DFT results

formula & space group & system & method & remark & result \\
\hline
SrNi₂Ge & No. 194 & Ag_Ni, 1 in 16 & r2SCAN+rVV10 & - & density of states within about 0.4 eV of the Fermi level 0.558 states/eV per atom \\
TiCoSi & P-62m & V substituting for Ti, 1 in 9 & PBEsol & - & substitution energy 0.81 eV \\
AcCuF6 & R-3m & (11-20) surface, 10.7 Å film & r2SCAN & - & largest spin moment on one atom 1.162 μB \\
CdSe (100) & No. 59 & 4.3 Å film & LDA & doubtful: it includes the strain energy of another functional's geometry & surface energy 0.33 J/m² \\
YSc₃In₂N₆ & No. 164 & neutral V_N (next to 3 In and 3 Y), 36-atom cell & PBEsol & doubtful: the moment doesn't fit the electron count, so bands are partly filled on this k-mesh & net spin moment of the cell 0.545 μB; largest spin moment on one atom 0.039 μB \\
monoclinic WP₂ & - & vanadium at the W position, 16.7% V & r2SCAN & - & lattice constant a 8.481 Å; lattice constant b 3.181 Å; lattice constant c 7.404 Å; mean distance from the doped site to its 11 nearest neighbours 2.650 Å; change in volume per atom -1.095 % \\
NbRh (001) & No. 10 & 18.0 Å film & HSE06 & doubtful: it includes the strain energy of another functional's geometry & surface energy 2.31 J/m² \\
Mo₃Co₃Al₂ & No. 155 & - & N12 & - & density of states within about 0.4 eV of the Fermi level 0.932 states/eV per atom \\